{"formula": "adsorbate-free Ru(0001)", "case": "band of the rock of CH3 bonded to three Ru (the lower in wavenumber of 2 such; one mode per cell) at the reacting site after the step GaMe3 → GaMe2* + Me*, 1.0 nm² surface cell", "xc": "r²SCAN+rVV10", "remark": "such values missed their lab check in r2SCAN+rVV10; the product may have lower forms", "ν̃_harm [cm⁻¹]": 429, "harmonic frequency ω of the deuterated analog (D for H) [cm⁻¹]": 322}
{"formula": "α-cristobalite SiO2(101) with 4.9 single silanols per nm²", "case": "band of the O-H stretch of weakly hydrogen-bonded OH bonded to Si (the higher in wavenumber of 2 such; 3 modes per cell) at the reacting site before the step O-H* + MoOCl4 → O-MoOCl3* + HCl, 1.6 nm² cell", "xc": "PBEsol", "remark": "such values missed their lab check in r2SCAN+rVV10", "intensity-weighted ⟨ν̃_harm⟩ [cm⁻¹]": 3587}
{"formula": "clean Si(111) surface in its 2×2 reconstruction with adatoms", "case": "band of the umbrella of GeH3 bonded to Si (2 modes per cell) at the reacting site after the step Ge2H6(g) → GeH3* + GeH3* (at an adatom and the nearest rest atom (bare Si and bare Si)), 1.5 nm² surface cell", "xc": "PBEsol", "remark": "the product may have lower forms", "intensity-weighted ⟨ν̃_harm⟩ [cm⁻¹]": 736}
{"formula": "CuAu-type In0.5Ga0.5As", "case": "Si dopant on an In site complexed with an In vacancy defect, In and Ga in alternate (001) planes (the real alloy is mostly random), charge -1, Cs symmetry, local vibrational mode: the highest of 3", "xc": "r2SCAN", "remark": "a nearby empty level may soften the modes too much", "ν_harm [cm⁻¹]": 362, "harmonic vibrational frequency (64-site supercell, single k-point) [cm⁻¹]": 357, "harmonic LVM frequency ω with ³⁰Si instead of ²⁸Si as the defect Si atom [cm⁻¹]": 352}
{"formula": "zinc-blende ZnSe", "sg": "F-43m", "case": "Al on Zn's site next to interstitial H, charge 0, C3v symmetry, local vibrational mode: the 2nd highest of 3, a bend or wag of H across its bond to Al, 2-fold degenerate", "xc": "r2SCAN", "ν_harm [cm⁻¹]": 818, "harmonic vibrational frequency (64-site supercell, single k-point) [cm⁻¹]": 820, "harmonic LVM frequency ω after D-for-H substitution at the defect [cm⁻¹]": 583}
{"formula": "amorphous InGaZnO4 with a surface OH density of 6.9 nm⁻²", "case": "gain peak (mostly the O-H stretch of hydrogen-bonded OH bonded to Si) in the infrared difference spectrum (after less before, reacting groups only, field normal to the surface, 20 cm-1 line width) of the step O-SiH2(NEt2)* + H2O → O-SiH2(OH)* + HNEt2 (earlier: SiH2(NEt2)2 binds at O-H and loses NEt2 as HNEt2), 1.2 nm² surface cell", "xc": "r²SCAN+rVV10", "remark": "such values missed their lab check in r2SCAN+rVV10; one small patch, and a learned potential made the glass; the product may have lower forms", "ν̃_harm [cm⁻¹]": 3065}
{"formula": "β-Si3N4(0001) surface terminated with 6.0 NH2 and 6.0 NH per nm²", "case": "band of the antisymmetric deformation of CH3 bonded to C (mixed with the antisymmetric deformation of CH3 bonded to N; 12 modes per cell) at the reacting site after the step N-H* + Mo(NtBu)2(NMe2)2 → N-Mo(NtBu)2(NMe2)* + HNMe2, 1.5 nm² surface cell", "xc": "rev-vdW-DF2", "remark": "such values missed their lab check in r2SCAN+rVV10; the product may have lower forms", "intensity-weighted ⟨ν̃_harm⟩ [cm⁻¹]": 1435}
{"formula": "monoclinic gallium oxide", "case": "C dopant on an O site complexed with a Si dopant on a Ga site, charge -1, at a 4-fold site of O and a 4-fold site of Ga, Cs symmetry, local vibrational mode: the 2nd highest of 2", "xc": "r2SCAN", "remark": "its lab check passed, but had no case like this; may lie within the host's longitudinal optical band", "ν_harm [cm⁻¹]": 817}
{"formula": "o-hafnium oxide", "sg": "Pca2_1", "case": "interstitial O complexed with interstitial O, charge +2, at a 3-fold site of O, C1 symmetry, local vibrational mode: the 2nd highest of 3, mainly a stretch of O-O", "xc": "RPBE at r²SCAN's lattice", "remark": "its lab check passed, but had no case like this", "ν_harm [cm⁻¹]": 862}
{"formula": "Mo(110) with O occupying threefold hollows at half-monolayer coverage, (2×1)", "case": "band of the rock of CH3 bonded to Si (mixed with the antisymmetric Si-C stretch of CH3 bonded to Si; the 2nd highest in wavenumber of 3 such; 2 modes per cell) at the reacting site after the step SiMe3(NMe2) → SiMe3* + NMe2*, 1.1 nm² surface cell", "xc": "rev-vdW-DF2", "remark": "such values missed their lab check in r2SCAN+rVV10; the product may have lower forms", "intensity-weighted ⟨ν̃_harm⟩ [cm⁻¹]": 745}
{"formula": "4H-silicon carbide", "sg": "P6_3mc", "case": "B dopant on a Si site complexed with interstitial O, 4H polytype, charge -1, Cs symmetry, local vibrational mode: the 4th highest of 5, in a phonon gap", "xc": "r2SCAN", "remark": "its lab check passed, but had no case like this", "ν_harm [cm⁻¹]": 708, "harmonic local-mode frequency with boron-10 substituted for the defect's boron-11 atom [cm⁻¹]": 716}
{"formula": "hydroxylated α-Al2O3(0001), with 15.3 bridging OH per nm²", "case": "band of the O-H stretch of weakly hydrogen-bonded OH bonded to two Al (the lower in wavenumber of 2 such; one mode per cell) at the reacting site before the step O-SiMe3* + TiCl4 → O-TiCl3* + SiMe3Cl (earlier: SiMe3(NMe2) binds at O-H and loses NMe2 as HNMe2), 1.4 nm² cell", "xc": "PBEsol", "remark": "such values missed their lab check in r2SCAN+rVV10", "ν̃_harm [cm⁻¹]": 3716}
{"formula": "hexagonal gallium nitride", "case": "B dopant on a Ga site complexed with an O dopant on a N site, charge +1, Cs symmetry, local vibrational mode: the 4th highest of 10, in a phonon gap", "xc": "r2SCAN", "remark": "its lab check passed, but had no case like this", "ν_harm [cm⁻¹]": 524, "¹⁸O-labelled mode wavenumber in the harmonic approximation (label replacing the ¹⁶O of the defect) [cm⁻¹]": 507}
{"formula": "MgO(111) with a bridging OH density of 13.1 nm⁻²", "case": "band of the O-H stretch of hydrogen-bonded OH bonded to three Mg (the higher in wavenumber of 2 such; one mode per cell) at the reacting site after the step O-H* + Hf(NMe2)4 → O-Hf(NMe2)3* + HNMe2, 0.9 nm² surface cell", "xc": "PBEsol", "remark": "such values missed their lab check in r2SCAN+rVV10; the product may have lower forms", "ν̃_harm [cm⁻¹]": 3433}
{"formula": "adsorbate-free Rh(111)", "case": "band of the C-O stretch of O bonded to C and Rh (one mode per cell) at the reacting site after the step CoCp(CO)2 → Co(C5H5)(CO)* + CO*, 1.0 nm² surface cell", "xc": "rev-vdW-DF2", "remark": "such values missed their lab check in r2SCAN+rVV10; the product may have lower forms", "ν̃_harm [cm⁻¹]": 1454}
{"formula": "cassiterite (tin dioxide)", "case": "Al dopant on a Sn site complexed with a N dopant on an O site, charge +4, C1 symmetry, local vibrational mode: the highest of 6 found about its light atoms", "xc": "RPBE at r²SCAN's lattice", "remark": "its lab check passed, but had no case like this; the defect has a further local mode, which wasn't calculated", "ν_harm [cm⁻¹]": 1228}
{"formula": "diamond(111), with one H on each top C atom", "case": "gain peak (mostly the antisymmetric deformation of CH3 bonded to N; the higher in wavenumber of 2 such) in the infrared difference spectrum (after less before, reacting groups only, field normal to the surface, 20 cm-1 line width) of the step C-H* + Hf(NMe2)4 → C-Hf(NMe2)3* + HNMe2, 0.9 nm² cell", "xc": "r²SCAN+rVV10", "remark": "the product may have lower forms", "ν̃_harm [cm⁻¹]": 1501}
{"formula": "wurtzite AlN", "sg": "P63mc", "case": "B on Al's site next to interstitial N, charge +3, Cs symmetry, local vibrational mode: the 3rd highest of 5, shared by the defect's N and B", "xc": "PBEsol at r²SCAN's lattice", "remark": "the structure may be metastable in r2SCAN", "ν_harm [cm⁻¹]": 1205}
{"formula": "cubic yttrium oxide", "case": "N dopant on an O site complexed with a Si dopant on an Y site, charge -2, C1 symmetry, local vibrational mode: the 3rd highest of 3, mainly a stretch of O-Si", "xc": "PBEsol at r²SCAN's lattice", "remark": "its lab check passed, but had no case like this", "ν_harm [cm⁻¹]": 636}
{"formula": "HfSiO4", "sg": "I41/amd", "case": "La on Hf's site next to P on Si's site, charge 0, C2v symmetry, local vibrational mode: the only one", "xc": "r2SCAN", "remark": "its lab check passed, but had no case like this; may lie within the host's longitudinal optical band", "ν_harm [cm⁻¹]": 1139}
{"formula": "bixbyite indium oxide", "case": "C dopant on an O site complexed with a Ga dopant on an In site, charge +4, C1 symmetry, further mode above the host's phonon bands: the 4th highest of 5 calculated, largest on an O with 4 In as neighbours", "xc": "r2SCAN", "remark": "the defect has a further local mode, which wasn't calculated", "ν_harm [cm⁻¹]": 652}
{"formula": "bare GaAs(110)", "case": "band of the antisymmetric Mo-O stretch of O bonded to Ga and Mo (one mode per cell) at the reacting site after the step MoO2Cl2 → MoO2Cl* + Cl*, 1.4 nm² cell", "xc": "r²SCAN+rVV10", "remark": "the product may have lower forms", "ν̃_harm [cm⁻¹]": 844}
{"formula": "2H-WSe2", "sg": "P63/mmc", "case": "N on Se's site next to Re on W's site, 2H polytype, at the measured lattice, charge 0, Cs symmetry, local vibrational mode: the 2nd highest of 4", "xc": "PBEsol", "ν_harm [cm⁻¹]": 571}
{"formula": "bare Ir(111)", "case": "band of the umbrella of CH3 bonded to C (one mode per cell) at the reacting site before the step Et* + H* → C2H6 (earlier: C2H6 dissociates at a bond to H), 1.0 nm² cell", "xc": "r²SCAN+rVV10", "remark": "such values missed their lab check in r2SCAN+rVV10", "ν̃_harm [cm⁻¹]": 1369}
{"formula": "cubic indium phosphide", "sg": "F-43m", "case": "C dopant on a P site complexed with an O dopant on a P site, charge 0, Cs symmetry, local vibrational mode: the highest of 6, mainly a stretch of In-C", "xc": "PBEsol at r²SCAN's lattice", "remark": "the structure may be metastable in r2SCAN", "harmonic vibrational frequency (64-site supercell, single k-point) [cm⁻¹]": 559}
{"formula": "Si0.5Ge0.5(100), with OH on each dimer's Si and H on its Ge, on alternate sides of the row", "case": "band of the Si-O stretch of OH bonded to Si (mixed with the bend of OH bonded to Si; motion of the slab's own bonds; the lower in wavenumber of 2 such; 3 modes per cell) at the reacting site before the step O-H* + SiMe3(NMe2) → O-SiMe3* + HNMe2, 1.2 nm² cell", "xc": "rev-vdW-DF2", "remark": "one random arrangement of the alloy", "intensity-weighted ⟨ν̃_harm⟩ [cm⁻¹]": 776}
{"formula": "2H-MoS2", "sg": "P63/mmc", "case": "Nb on Mo's site next to O on S's site, 2H polytype, at the measured lattice, charge -1, Cs symmetry, local vibrational mode: the 3rd highest of 4", "xc": "RPBE", "remark": "may lie within the host's longitudinal optical band", "ν_harm [cm⁻¹]": 470}
{"formula": "Ge(111), with one H on each top Ge atom", "case": "band of the umbrella of CH3 bonded to N (mixed with the antisymmetric deformation of CH3 bonded to N; 6 modes per cell) at the reacting site after the step Ge-H* + Hf(NMe2)4 → Ge-Hf(NMe2)3* + HNMe2, 1.2 nm² cell", "xc": "PBEsol", "remark": "the product may have lower forms", "intensity-weighted ⟨ν̃_harm⟩ [cm⁻¹]": 1380}